Computed values

ωB97M-V//r2SCAN+rVV10 with a CCSD(T) cluster correction predicts that the ligand transfer F* + SiCl(CH3)3 → Cl* + SiF(CH3)3, which hands Cl to a top Si atom (originally bonded to 3 O and 1 F) on α-cristobalite SiO2(101) with 4.9 F per nm² (1.63 nm² cell) (remark: r2SCAN+rVV10 missed its lab check on barriers) has an intrinsic activation energy (relative to the adsorbed reactant) of 2.11 eV, a transition-state energy vs. reactants at infinite separation of 1.66 eV, an activation energy of the reverse reaction, measured from the adsorbed products of 1.84 eV and an overall barrier height with desorption, max(E_j − E_i) for state j after state i of 2.11 eV.
rev-vdW-DF2//r2SCAN+rVV10 gives the reaction SiHCl(g) + H* → SiH2Cl* (insertion in a surface bond) at a surface Si atom on H-covered Si(110) (1.25 nm² cell) (remark: not checked against measurements) an activation barrier from the adsorbed state of 0.19 eV, a saddle-point energy relative to the separated reactants of -0.51 eV and an E_a,rev of 1.67 eV.